DFT results

According to r²SCAN+D4, I substituting for Se (site 3 of 3) in Cu3PSe4 in Pmn21 (1 in 16) has a substitution energy of 0.79 eV. According to GAM, a vanadium dopant on a Pd site in C11b Ti2Pd (1 in 9) (remark: doubtful: it includes the strain energy of another functional's geometry) has a substitution energy of 1.33 eV. According to PET-MAD-S 1.6 (machine-learned potential), Ta_W in MgWRh2 in P4/mmm, #123 (1 in 8) has a substitution energy of -1.30 eV. According to PET-OMat-S (machine-learned potential), Si_Ge (site 2 of 3) in Sr2Pd3InGe4 in C222, #21 (1 in 12) has a substitution energy of -0.02 eV. At the PBEsol level, Pd_Co in HfCoSi in Pnma, #62 (1 in 8) shows a substitution energy of 0.00 eV. According to PET-MAD-S 1.6 (machine-learned potential), Bi_Hg (site 1 of 2) in ordered Cd0.25Hg0.75Te in Amm2, #38 (1 in 12) has a substitution energy of 0.54 eV. At the HSE06 level, Li_Pt in L11 PtCu (1 in 16) shows a substitution energy of 0.01 eV. At the PBEsol level, N substituting for O (site 6 of 6) in Sr2H3B5O11 in C2 (1 in 22) shows a substitution energy of 5.15 eV. At the GAM level, Zn_Au in CsRb2Au3As2 in R-3m, #166 (1 in 12) (remark: doubtful) shows a substitution energy of 1.08 eV. At the r²SCAN level, Cd_Si (site 2 of 4) in SiO2 in P1, #1 (1 in 8) (remark: doubtful) shows a substitution energy of 10.48 eV. At the PET-OMat-S (machine-learned potential) level, Cl_S in a sheet of HfS2 (1 in 24) shows a substitution energy of -0.56 eV. At the r²SCAN level, Al_Si (next to 4 Si) in ordered Sn0.125Ge0.25Si0.625 in I-42m, #121 (1 in 25) shows a substitution energy of 0.80 eV. At the r²SCAN level, Ir_Co in NbCoAl5 in P4/mmm, #123 (1 in 4) shows a substitution energy of -1.15 eV. According to r²SCAN+rVV10, Cr substituting for Al (6-fold site) in theta-Al2O3 in C2/m (1 in 12) (remark: doubtful: it includes the strain energy of another functional's geometry) has a substitution energy of 2.32 eV. At the r²SCAN level, O_C (site 1 of 2) in Nb2TiC3 in C2/m, #12 (1 in 18) shows a substitution energy of -3.44 eV. At the LDA level, Mn_Mo (8-fold site) in TaMo4 in I4/mmm, #139 (1 in 20) (remark: doubtful: it includes the strain energy of another functional's geometry) shows a substitution energy of 1.01 eV. At the r²SCAN level, K_Sr in ordered Sr0.125Ca0.875 in Fm-3m, #225 (1 in 4) shows a substitution energy of 0.63 eV. At the rMS-RPBEl level, Se_B in AlB2-type TaB2 (1 in 16) (remark: doubtful: it includes the strain energy of another functional's geometry) shows a substitution energy of 7.88 eV. According to r²SCAN+rVV10, P_N (next to 4 Al) in ordered Sc0.4Al0.6N in Imm2, #44 (1 in 25) (remark: doubtful: it includes the strain energy of another functional's geometry) has a substitution energy of 3.04 eV. According to LDA, Li_Ga (site 1 of 5) in ZnIn4Ga5 in P1, #1 (1 in 15) (remark: doubtful: it includes the strain energy of another functional's geometry) has a substitution energy of -0.58 eV. According to HSE06, Ta_Ti in Ti2NbZn3 in P4/mmm, #123 (1 in 8) has a substitution energy of 0.29 eV. At the PBEsol level, Ag_In (site 1 of 3) in Y2PdIn8 in P4/mmm, #123 (1 in 24) (remark: doubtful) shows a substitution energy of 0.18 eV. According to BEEF-vdW, Bi substituting for Sn (site 1 of 2) in Ta2Sn3Se10 in P-1 (1 in 6) (remark: doubtful: it includes the strain energy of another functional's geometry) has a substitution energy of 0.48 eV. At the LDA level, Sn_As (next to 4 Ga) in ordered In0.375Ga0.625As in Fmm2, #42 (1 in 16) (remark: doubtful: it includes the strain energy of another functional's geometry) shows a substitution energy of 1.23 eV.